Simulation summary

Neutral antisite iridium on the molybdenum sublattice in MoIrCo2 (P4/mmm) (pure-element reservoirs, 32-atom supercell) was studied in r2SCAN+rVV10 (remark: doubtful: it includes the strain energy of another functional's geometry), where its energy of formation equals 0.58 eV.